a-SiO2 with 4.1 Si-CH3 groups/nm², etch step (*O)3Si(CH3) + H2O(g) → (*O)2Si(CH3)(OH) + *OH (H2O breaking the Si-O back bond), scission of the 1.62 Å bond at the Si with starting bonds Si-O 1.62, 1.64, 1.67 Å and Si-C 1.85 Å, in-plane cell area 1.45 nm² | transition-state theory on HSE06-D3(BJ)//r2SCAN+rVV10 with a CCSD(T) cluster correction (remark: r2SCAN+rVV10 missed its lab check on barriers; may include the release of crowding strain; one patch of a glass that a learned potential made; one site of one small amorphous model) | log base 10 of the number of barrier crossings per second per open site from the gas at 25 °C and 1 Torr: -19.7 | log base 10 of the number of barrier crossings per second per open site from the gas at 250 °C and 1 Torr: -10.4 | log base 10 of the number of barrier crossings per second per open site from the gas at 600 °C and 1 Torr: -5.3 | log₁₀[k(25 °C)/s⁻¹] for reaction from the adsorbed complex: -15.2 | log₁₀[k(250 °C)/s⁻¹] for reaction from the adsorbed complex: -4.0 | log₁₀[k(600 °C)/s⁻¹] for reaction from the adsorbed complex: 1.9
Si(111):H with one H per top Si, etch step I2(g) → I (on its neighbour I) + I (on the site's own Ge), with the surface's Ge-I parted, which frees I2 (the first reaction of I2 near the Ge-Si back bond of (*Si)GeI3), 1.15 nm² supercell | transition-state theory on RPBE//r2SCAN+rVV10 (remark: r2SCAN+rVV10 missed its lab check on barriers; another bond may react more easily) | log10 of the rate in s⁻¹ at which a free site reacts over the barrier with the gas at 1 Torr, 25 °C: -15.8 | log10 of the rate in s⁻¹ at which a free site reacts over the barrier with the gas at 1 Torr, 250 °C: -8.1 | log10 of the rate in s⁻¹ at which a free site reacts over the barrier with the gas at 1 Torr, 600 °C: -3.9